Relaxed structures from a DFT study of a recoiling Si atom in Si2N2O; sinoite structure, axes c < b < a, bonded to 3 N and 1 O, 200-atom cell at 0 K, 48° from pointing at a bonded neighbour, on a line that passes 0.8 Å from the N atom 3.1 Å ahead

They can include metastable forms, forms that only their symmetry keeps from distorting, and reference structures, such as a clean host or a free molecule. Many lattices were held, and may come from another functional. Learned potentials proposed many of the starting structures, and made any amorphous part.

A supercell after a recoil (80 N, 40 O and 80 Si atoms), relaxed in r2SCAN:
200
Lattice="8.8825 -5.4931 9.7056 -13.3237 2.7465 4.8528 0 -10.9861 -9.7056" pbc="T T T"
O 0.052 -9.751 -7.705
Si -1.513 -10.113 -7.441
N -1.868 -10.263 -5.764
N -2.473 -7.513 -5.766
O 0.055 -12.119 -5.309
O -4.37 -9.365 -5.319
O 0.033 -6.653 -5.274
Si 1.622 -11.756 -5.058
Si -1.51 -11.778 -5.01
Si -5.944 -9.117 -5.021
Si -2.815 -9.03 -5.019
Si -1.53 -6.29 -5.004
N 1.979 -11.583 -3.39
N -11.341 -8.868 -3.363
N -1.87 -11.632 -3.334
N -6.32 -8.933 -3.338
N -2.473 -8.889 -3.34
N 2.552 -8.861 -3.35
N -10.758 -6.122 -3.349
N -6.896 -6.14 -3.336
N -1.894 -6.141 -3.326
O 4.513 -12.482 -2.904
O -8.825 -9.754 -2.861
O 0.036 -9.741 -2.855
O -4.404 -7.055 -2.856
O 0.02 -4.264 -2.808
Si 2.938 -12.805 -2.673
Si -1.524 -10.112 -2.586
Si 1.604 -10.089 -2.609
Si -11.7 -7.352 -2.608
Si -5.974 -7.394 -2.59
Si -2.836 -7.38 -2.584
Si -7.245 -4.606 -2.566
Si -1.549 -4.627 -2.56
Si -7.276 -10.142 -2.542
N 2.595 -12.926 -1.006
N 6.421 -12.995 -0.911
N -1.887 -10.263 -0.91
N -6.911 -10.236 -0.866
N 1.942 -10.242 -0.93
N -11.323 -7.495 -0.939
N -6.326 -7.477 -0.902
N -2.474 -7.52 -0.908
N 2.529 -7.516 -0.916
N -10.763 -4.753 -0.919
N -1.954 -4.773 -0.894
N 1.968 -4.77 -0.925
N -6.898 -4.681 -0.87
N -2.466 -2.022 -0.883
O 4.509 -14.85 -0.503
O 0.043 -12.144 -0.462
O -4.406 -9.362 -0.409
O 4.462 -9.386 -0.435
O -8.808 -6.576 -0.386
O 0.024 -6.599 -0.428
O 0.059 -1.16 -0.44
Si 2.947 -14.45 -0.322
O -4.456 -3.77 -0.275
Si 6.069 -14.518 -0.172
Si -1.519 -11.781 -0.168
Si 1.609 -11.768 -0.198
Si -2.834 -9.032 -0.157
Si 2.895 -9.03 -0.173
Si -10.39 -6.264 -0.168
Si -1.547 -6.28 -0.153
Si 1.597 -6.279 -0.171
Si -11.727 -3.538 -0.17
Si -1.503 -0.795 -0.153
Si -5.968 -8.989 -0.139
Si -7.237 -6.21 -0.134
Si -2.858 -3.52 -0.12
Si -6.026 -3.385 -0.071
N 2.463 -14.358 1.308
N 6.407 -14.39 1.51
N -6.901 -11.619 1.54
N -1.864 -11.633 1.51
N 1.959 -11.644 1.487
N 6.945 -11.638 1.524
N -2.466 -8.884 1.517
N 2.559 -8.895 1.506
N -6.323 -8.83 1.535
N -1.88 -6.14 1.526
N 1.983 -6.142 1.498
N -6.85 -6.028 1.542
N -11.367 -3.385 1.506
N -2.445 -3.391 1.542
N 2.558 -3.38 1.496
N -10.78 -0.651 1.489
N -1.857 -0.652 1.526
N -6.449 -3.147 1.618
O 4.432 -12.61 2.011
O -4.388 -12.481 2.017
O 0.053 -9.759 2.03
O -4.384 -6.999 2.045
O 4.493 -7.008 2.031
O 0.06 -4.286 1.98
O -8.851 -4.252 2.063
O -4.372 -1.536 2.078
Si 2.845 -12.941 2.218
Si 1.627 -4.623 2.239
Si -2.824 -12.856 2.258
Si 6.014 -12.884 2.269
Si -7.255 -10.089 2.266
Si -1.517 -10.115 2.264
Si 1.622 -10.135 2.261
Si -2.82 -7.371 2.276
Si 2.922 -7.38 2.25
Si -5.959 -7.315 2.294
Si -10.422 -4.609 2.268
Si -1.501 -4.629 2.272
Si -7.273 -4.526 2.334
Si -11.731 -1.874 2.257
Si -2.796 -1.879 2.289
Si -5.893 -1.766 2.598
N -6.6 -0.165 2.778
N 2.481 -13.119 3.904
N -2.459 -13.014 3.93
N -1.901 -10.266 3.933
N 2 -10.304 3.935
N -2.452 -7.52 3.946
N 2.553 -7.543 3.919
N -1.838 -4.769 3.95
N 1.999 -4.771 3.906
N 2.569 -2.001 3.896
N -10.742 0.71 3.929
N 6.998 -10.263 3.966
N -6.338 -7.502 3.963
N 6.383 -7.527 4.013
N -6.912 -4.777 4.005
N -2.459 -2.034 3.966
N -6.741 0.447 4.117
N -6.234 -2.142 4.218
O 0.041 -12.116 4.432
O 4.479 -9.408 4.444
O 0.057 -6.636 4.429
O 4.513 -3.884 4.404
O -4.405 -9.351 4.468
O -4.349 -4.015 4.485
O -8.84 -1.257 4.486
Si 2.946 -3.517 4.623
Si -1.524 -11.774 4.684
Si 1.619 -11.819 4.685
Si -5.977 -9.018 4.707
Si -2.827 -9.03 4.694
Si 2.913 -9.048 4.694
Si 6.038 -9.049 4.732
Si -7.303 -6.296 4.72
Si -1.508 -6.29 4.696
Si 1.631 -6.292 4.65
Si -2.8 -3.559 4.705
Si -10.395 -0.812 4.681
Si -11.698 1.949 4.672
Si -5.896 -3.665 4.842
Si -7.294 -0.958 4.886
N 2.005 -6.115 6.307
N 2.557 -3.325 6.272
N -2.45 -8.879 6.363
N 2.563 -8.861 6.374
N 6.387 -8.892 6.405
N -6.951 -6.161 6.405
N -1.906 -6.136 6.364
N 7.026 -6.149 6.416
N -2.467 -3.382 6.379
N -6.246 -3.48 6.511
N -7.001 -0.745 6.551
O 0.032 -4.289 6.745
O -4.424 -7.064 6.837
O 0.065 -9.766 6.877
O 4.494 -6.994 6.893
O -4.4 -1.508 6.88
Si 1.617 -4.572 6.968
Si -1.506 -10.105 7.114
Si -5.991 -7.39 7.136
Si -2.849 -7.374 7.105
Si 2.919 -7.331 7.117
Si -1.522 -4.621 7.102
Si -2.83 -1.868 7.122
Si -10.397 0.886 7.081
Si 6.055 -7.367 7.151
Si -7.283 -4.657 7.191
Si -5.94 -1.923 7.21
N 1.994 -4.667 8.605
N -2.513 -7.51 8.786
N 2.528 -7.402 8.803
N 7.026 -4.766 8.812
N -1.879 -4.75 8.78
N -2.484 -2.018 8.801
N -6.277 -2.031 8.883
O 0.001 -6.614 9.157
O -4.399 -3.937 9.289
Si 1.54 -6.115 9.433
Si -1.556 -6.28 9.51
Si -2.841 -3.537 9.538
Si -5.955 -3.563 9.595
Si -7.251 -0.783 9.57
N -2.492 -3.393 11.217
Si 1.507 -4.774 11.321
O 0.012 -4.269 11.68
Si -1.546 -4.63 11.952
Si -5.949 -1.869 11.988
